DFT results

Task: estimate the PET-MAD-S 1.6 (machine-learned potential) result for CuAgAl2Se4 (space group I-4) (1 + 1 superlattice).
Answer: energy of formation -0.7 eV/atom

Task: estimate the PBE+D3(BJ) result for a sheet of InS (two layers, parallel, S over S).
Answer: binding energy of the two layers 0.179 J/m²

Task: estimate the DFT-PBEsol result for gamma-MoNi₃.
Answer: density of states within about 0.4 eV of the Fermi level 0.836 states/eV per atom

Q: What does DFT-r2SCAN give for orthorhombic TiVO₄ (space group Cmmm, no. 65) (1 + 1 superlattice)?
A: The density of states within about 0.4 eV of the Fermi level is 0.390 states/eV per atom, the spin polarisation near the Fermi level is 99.97 % and the largest spin moment on one atom is 0.857 μB.

Task: estimate the PET-OMat-S+D3(BJ) (machine-learned potential) result for a nanosheet of ZrAsBr (two layers, turned 180°, As over Br).
Answer: binding energy of the two layers 0.273 J/m²

Task: estimate the DFT (LDA) result for tetragonal VWFe₄Al₂ (space group P4/mmm, no. 123) (1 + 1 superlattice).
Answer: net moment 0.0 μB/atom

Q: What does vdW-DF give for a nanosheet of VTeSe (two layers, turned 180°, Se over a hollow) (remark: doubtful)?
A: The density of states within about 0.2 eV of the Fermi level is 0.282 states/eV per atom and the spin polarisation near the Fermi level is -37.70 %.

Task: estimate the DFT-r2SCAN result for a sheet of Ta2SiS2 (remark: doubtful: it includes the strain energy of another functional's geometry).
Answer: energy of formation -0.7 eV/atom

Q: What does DFT-PBEsol give for rhombohedral ZrNbCN (space group R3m, no. 160)?
A: The energy of formation is -1.2 eV/atom.

Q: What does DFT-r2SCAN give for rutile VO2 (space group P42/mnm)?
A: The density of states within about 0.4 eV of the Fermi level is 0.454 states/eV per atom, the spin polarisation near the Fermi level is 99.30 % and the largest spin moment on one atom is 1.115 μB.

Task: estimate the DFT-PBEsol result for AlInGa2Sb4 (space group Pc) (2 + 2 superlattice).
Answer: volume 30 Å³/atom

Task: estimate the revPBE result for tetragonal Li₄In₂SbAs (space group P4/mmm, no. 123) (1 + 1 superlattice) (remark: doubtful).
Answer: density of states within about 0.4 eV of the Fermi level 0.279 states/eV per atom

Q: What does rev-vdW-DF2 give for trigonal HfSnS₃Se (space group P3m1, no. 156)?
A: The calculated band gap is 0.5 eV.

Q: What does DFT-PBE give for tetragonal Ti₂FeNiSn₂ (space group P4̄m2, no. 115) (2 + 2 superlattice)?
A: The density of states within about 0.4 eV of the Fermi level is 0.776 states/eV per atom, the spin polarisation near the Fermi level is -34.86 % and the largest spin moment on one atom is 1.522 μB.

Task: estimate the PET-OMAD-S (machine-learned potential) result for monoclinic Pb₂Cd₂Se₂TeS (space group Pc, no. 7) (2 + 2 superlattice).
Answer: shear modulus (Hill average) 9.98 GPa, Young's modulus (Hill average) 27.86 GPa, Poisson's ratio (Hill average) 0.396, longitudinal speed of sound in a polycrystal 2.750 km/s, transverse speed of sound in a polycrystal 1.141 km/s and elastic Debye temperature 129.9 K

Q: What does DFT-PBE give for tetragonal ordered Sn₀.₅Si₀.₅O₂ (space group I4̄, no. 82)?
A: The lattice constant a is 5.324 Å, the lattice constant c is 7.840 Å, the density is 3.151 g/cm³, the mean distance to the nearest neighbour is 1.694 Å and the mean distance from Sn to its 4 nearest neighbours is 1.957 Å.

Q: What does DFT-r2SCAN give for monoclinic CdHg₂Zn₃Se₆ (space group Cm, no. 8)?
A: The energy of formation is -0.6 eV/atom.

Task: estimate the DFT (LDA) result for monoclinic Sn₄SSeTe₂ (space group Pm, no. 6) (remark: doubtful: it includes the strain energy of another functional's geometry).
Answer: energy of formation -0.3 eV/atom

Task: estimate the Stillinger-Weber (force field) result for tetragonal Zn₄S₂TeSe (space group P4̄m2, no. 115) (1 + 1 superlattice).
Answer: shear modulus (Hill average) 35.17 GPa, Young's modulus (Hill average) 93.39 GPa, elastic constant C11 153.1 GPa, elastic constant C12 59.37 GPa, elastic constant C13 70.32 GPa and elastic constant C33 112.7 GPa

Q: What does DFT-PBEsol give for monoclinic YTaSiGe (space group Pc, no. 7) (2 + 2 superlattice)?
A: The energy of formation is -0.5 eV/atom.

Q: What does PET-MAD-S 1.6+D3(BJ) (machine-learned potential) give for Ge2S3Se (space group P3m1)?
A: The energy of formation is -0.3 eV/atom.

Q: What does DFT-PBEsol give for hexagonal LaYGe₄ (space group P6/mmm, no. 191) (2 + 2 superlattice)?
A: The volume is 22 Å³/atom.

Q: What does vdW-DF-cx give for a sheet of NbS2?
A: The density of states within about 0.2 eV of the Fermi level is 0.851 states/eV per atom.

Task: estimate the CHGNet 0.3.0+D3(BJ) (machine-learned potential) result for a nanosheet of InGaSSe (two layers, parallel, Se over Ga).
Answer: binding energy of the two layers 0.404 J/m²

Q: What does DFT-PBEsol give for trigonal AgAuNi₂Pd₂Sn₂ (space group P3m1, no. 156) (2 + 2 superlattice)?
A: The energy of formation is 0.0 eV/atom.

Q: What does HSE06@PBE give for tetragonal BaSrZr₂O₆ (space group P4/mmm, no. 123)?
A: The calculated band gap is 5.1 eV.

Task: estimate the WC result for Zn2SeTe (space group P3m1).
Answer: calculated band gap 0.4 eV
Measurements on ZnSe0.5Te0.5 (alloy, F-43m) find a band gap of 2.3 eV.

Q: What does HSE06@PBE give for monoclinic HfSnO₄ (space group P2₁/c, no. 14)?
A: The calculated band gap is 4.4 eV.

Q: What does SevenNet-l3i5+D3(BJ) (machine-learned potential) give for trigonal TiSnSe₄ (space group P3m1, no. 156)?
A: The shear modulus (Hill average) is 14.35 GPa, the Young's modulus (Hill average) is 37.38 GPa, the elastic constant C11 is 92.80 GPa, the elastic constant C12 is 37.41 GPa, the elastic constant C13 is 15.70 GPa and the elastic constant C33 is 26.00 GPa.

Task: estimate the PBE+D3(BJ) result for α-CsSnBr₃.
Answer: volume 39 Å³/atom

Q: What does DFT-PBEsol give for monoclinic InGa₃As₂SbP (space group Pm, no. 6) (1 + 1 superlattice)?
A: The density is 5.251 g/cm³, the mean distance to the nearest neighbour is 2.460 Å, the lattice constant a is 6.788 Å, the lattice constant b is 4.106 Å, the lattice constant c is 7.110 Å and the β of the conventional cell is 90.22 °.

Q: What does DFT-r2SCAN give for FePt2Ni (space group P4/mmm) (remark: doubtful: it includes the strain energy of another functional's geometry)?
A: The energy of formation is -0.3 eV/atom.